Computed values

Within DFT-PBEsol, Co2Pt3Ni4(100) (space group No. 12) (slab thickness = 10.4 Å) is found to have a calculated band gap of 0.0 eV.
Within DFT-r2SCAN, the neutral S self-interstitial in Cd2ZnS3 (space group No. 31) (supercell of 24 atoms) is found to have a largest shift of a host atom of 0.916 Å.
Within optPBE-vdW, neutral H at an interstitial site in Y4N2STe2 (space group No. 12) (supercell of 27 atoms) is found to have a calculated widest gap near the Fermi level of 0.739 eV and a calculated gap between filled and empty levels of 0.000 eV.
A neutral P vacancy (3-fold site) in Ca2Ni3P4 (space group P-4m2) (36-atom cell) was studied in DFT-r2SCAN, where its density of states within about 0.4 eV of the Fermi level equals 0.495 states/eV per atom.